WMo2 (Fmmm), (100) surface, 7.8 Å film | r2SCAN | nearest-neighbor distance averaged over all atoms 2.597 Å | height difference between the highest and lowest nuclei in the film 6.139 Å | minimum atomic pair distance r_min 2.489 Å
BiSbI6 (R3), 2D sheet, 1 layer | PBE+D3(BJ) | nearest-neighbor distance averaged over all atoms 3.046 Å | distance between the outermost atomic planes 3.612 Å | unit cell dimension a 7.476 Å
intermetallic Ru2CoNi (Pmmm), (110) surface, 4.2 Å film | PBEsol | nearest-neighbor distance averaged over all atoms 2.441 Å | height difference between the highest and lowest nuclei in the film 2.059 Å | minimum atomic pair distance r_min 2.409 Å
intermetallic CoAgCu (I4mm), (110) surface, 9.2 Å film | LDA | nearest-neighbor distance averaged over all atoms 2.436 Å | height difference between the highest and lowest nuclei in the film 7.740 Å | minimum atomic pair distance r_min 2.315 Å
CsCl-type LaZn (Pm-3m), (110) surface, 8.0 Å film | PBE | nearest-neighbor distance averaged over all atoms 3.175 Å | height difference between the highest and lowest nuclei in the film 5.147 Å | minimum atomic pair distance r_min 3.161 Å
nickel arsenide (NiAs2), (111)-cut slab, about 10 Å thick, with Sb for the outermost As | PBEsol | nearest-neighbor distance averaged over all atoms 2.503 Å | distance between the outermost atomic planes 8.889 Å | nearest-neighbour distance from a substitution site to the rest of the slab 2.642 Å
tetragonal LaNbO4, (001) surface, 11.7 Å film | PBE | nearest-neighbor distance averaged over all atoms 1.965 Å | height difference between the highest and lowest nuclei in the film 10.59 Å | minimum atomic pair distance r_min 1.832 Å
palladium phosphide (Pd3P) (Pnma), (010) surface, 3.7 Å film | PBEsol | nearest-neighbor distance averaged over all atoms 2.286 Å | height difference between the highest and lowest nuclei in the film 2.663 Å | minimum atomic pair distance r_min 2.263 Å
intermetallic BaPtZnGa (R3m), (11-20) surface, 6.6 Å film | PBEsol | nearest-neighbor distance averaged over all atoms 2.671 Å | height difference between the highest and lowest nuclei in the film 5.223 Å | minimum atomic pair distance r_min 2.506 Å
bcc Mo, (111) surface, 12.8 Å film | PBE | nearest-neighbor distance averaged over all atoms 2.622 Å | height difference between the highest and lowest nuclei in the film 11.34 Å | minimum atomic pair distance r_min 2.474 Å
bcc Fe (Im-3m), (001) surface, 21.2 Å film | PBE | nearest-neighbor distance averaged over all atoms 2.447 Å | height difference between the highest and lowest nuclei in the film 19.85 Å | minimum atomic pair distance r_min 2.435 Å
intermetallic HfZr, (11-20)-cut slab, about 10 Å thick, with Mg for the outermost Hf | PBE | nearest-neighbor distance averaged over all atoms 3.083 Å | distance between the outermost atomic planes 8.059 Å | nearest-neighbour distance from a substitution site to the rest of the slab 3.149 Å
Ti4C3N (R-3m), (11-20) surface, 6.0 Å film | PBEsol | nearest-neighbor distance averaged over all atoms 1.996 Å | height difference between the highest and lowest nuclei in the film 4.502 Å | minimum atomic pair distance r_min 1.968 Å
HfZrN2Cl2 (R3m), 2D sheet, 3 layers | PBE+D3(BJ) | nearest-neighbor distance averaged over all atoms 2.325 Å | distance between the outermost atomic planes 24.60 Å | mean interlayer spacing ⟨d⟩ 9.187 Å
KLaC2O6 (Cm), (010) surface, 5.2 Å film | PBEsol | nearest-neighbor distance averaged over all atoms 1.526 Å | height difference between the highest and lowest nuclei in the film 5.167 Å | minimum atomic pair distance r_min 1.253 Å
As2Se2S, 2D sheet | PBE | nearest-neighbor distance averaged over all atoms 2.346 Å | distance between the outermost atomic planes 3.008 Å | unit cell dimension a 4.486 Å | lattice constant b 12.67 Å | average distance between Se and its 2 nearest neighbours 2.449 Å | average distance between S and its 2 nearest neighbours 2.291 Å
ilmenite-type ZnSnO3, (0001) surface, 19.1 Å film | PBE | nearest-neighbor distance averaged over all atoms 2.027 Å | height difference between the highest and lowest nuclei in the film 16.94 Å | minimum atomic pair distance r_min 1.911 Å
rock-salt ScN (Fm-3m), (001) surface, 11.3 Å film | PBE | nearest-neighbor distance averaged over all atoms 2.209 Å | height difference between the highest and lowest nuclei in the film 8.936 Å | minimum atomic pair distance r_min 2.185 Å
InGaAs2 (P3m1), (11-20) surface, 8.4 Å film | PBE | nearest-neighbor distance averaged over all atoms 2.519 Å | height difference between the highest and lowest nuclei in the film 7.059 Å | minimum atomic pair distance r_min 2.447 Å
NbSiC2 (P63mc), (11-20) surface, 6.4 Å film | PBEsol | nearest-neighbor distance averaged over all atoms 1.878 Å | height difference between the highest and lowest nuclei in the film 4.642 Å | minimum atomic pair distance r_min 1.781 Å
hafnium titanium silicide (HfTiSi2) (P21/m), (010) surface, 5.5 Å film | PBEsol | nearest-neighbor distance averaged over all atoms 2.479 Å | height difference between the highest and lowest nuclei in the film 3.924 Å | minimum atomic pair distance r_min 2.376 Å
CuInPI (R3m), (11-20) surface, 14.5 Å film | LDA | nearest-neighbor distance averaged over all atoms 2.352 Å | height difference between the highest and lowest nuclei in the film 13.07 Å | minimum atomic pair distance r_min 2.168 Å
intermetallic HfBiZn (P4/mmm), (110) surface, 4.6 Å film | PBEsol | nearest-neighbor distance averaged over all atoms 2.787 Å | height difference between the highest and lowest nuclei in the film 3.807 Å | minimum atomic pair distance r_min 2.494 Å
intermetallic CoCu (P-6m2), (11-20) surface, 6.1 Å film | PBEsol | nearest-neighbor distance averaged over all atoms 2.355 Å | height difference between the highest and lowest nuclei in the film 4.906 Å | minimum atomic pair distance r_min 2.276 Å